Crystal  Space group  Case  Functional  Remark  Result
the gas-phase reaction Al(CH3CH(CH2)CH3)2(hfac) → Al(CH3CH(CH2)CH3)(hfac)(CH3) + CH3CHCH2  -  hfac: hexafluoroacetylacetonate  ωB97M-V//PBE0-D3(BJ)  not checked against measurements  298 K enthalpy of reaction 79.5 kJ/mol
model native CuO_x surface (Cu$_2$O(100), 5.6 bridge-bonded OH per nm²) relative to a model SiOCH surface (methylated amorphous SiO$_2$, 2.8 Si-CH$_3$ and 1.4 OH per nm²)  -  initial uptake of bis(ethylcyclopentadienyl)ruthenium after the inhibitor butylphosphonic acid (100 Pa; a layer with a one-molecule gap in each cell wherever it stays, which leaves SiOCH with none), precursor pressure of 10 Pa  transition-state theory on HSE06-D3(BJ)//r2SCAN+rVV10 (no better than guessing on published processes)  r2SCAN+rVV10 missed its lab check on sticking probabilities; first steps on ideal surfaces, not a film's selectivity; one patch of a glass that a learned potential made; the slab may have a lower form; this approach missed its lab check on selectivity; uptake on SiOCH may be too high; uptake on oxidised Cu is rough  log10(rate on oxidised Cu / rate on SiOCH) at 250 °C -14.6; log10(rate on oxidised Cu / rate on SiOCH) at 350 °C -12.9
VSi$_2$  P6$_2$22  random vacancies on the V sublattice, c = 12.2/100 per lattice site, or 37% relative to V sites only, static ions, directional average  LDA + Kubo-Greenwood on PBEsol geometries  not checked against measurements; the host has few or slow carriers, so it may be off severalfold  electrical resistivity in the T → 0 limit 203 μΩ-cm; residual electrical resistivity normalized by defect concentration 17 μΩ cm per % of sites
electron-induced breakup of a free Zr(SiH$_3$)Cl$_3$ molecule into structurally rearranged Zr(SiH$_3$)Cl$_2$⁺, a neutral chlorine atom and 2 outgoing electrons  -  -  PBE0-D3(BJ)//ωB97X-D3(BJ)  not checked against measurements  thermodynamic threshold (T = 0 K) 12.13 eV
Mg/Zr co-substituted wurtzite GaN with cation-site fractions of 8.33% Mg and 8.33% Zr  -  (0001) film, -2% biaxial strain, one Ga$_{40}$Mg$_4$Zr$_4$N$_{48}$ SQS, single-domain  DFT-LDA  not checked against measurements  e$_{33}$ 0.99 C/m²; e$_{31}$ -0.69 C/m²; e$_{15}$ -0.45 C/m²; effective piezoelectric stress coefficient e$_{31}$,f of a clamped film -1.02 C/m²
Si$_3$H$_8$ adsorbed on the Ni/Si-terminated NiSi(111) surface  -  -  detailed balance with unit sticking on rev-vdW-DF2  this method missed its lab check on binding energies; some starts fell apart, so it may be short-lived  lg(k$_{des}$/s⁻¹) at T = 200 °C 10.6; lg(k$_{des}$/s⁻¹) at T = 300 °C 11.6; lg(k$_{des}$/s⁻¹) at T = 400 °C 12.2
RuO(cymene) adsorbed on Ru(0001)  -  cymene: p-cymene  optB88-vdW//rev-vdW-DF2  the same calculation in rev-vdW-DF2 missed its lab check  formation energy referenced to solid Ru and gas-phase CH$_4$, H$_2$O and H$_2$ 7.22 eV
In-Ga-Zn oxide (amorphous, 2:1:1 metal atomic ratio)  -  Zn atom (bonded to 3 O; to 4 O without the defect; 2.99 Å from the defect) at interstitial H (charge +1; as a hydroxyl; nearest metals Zn at 2.3 Å, Ga at 2.4 Å, Zn at 2.9 Å, Zn at 3.0 Å and In at 3.0 Å)  HSE06 on r2SCAN geometries  such values missed their lab check; a learned potential made the glass; the structure isn't a minimum in HSE06  ⁶⁷Zn quadrupolar coupling constant C_Q 40.8 MHz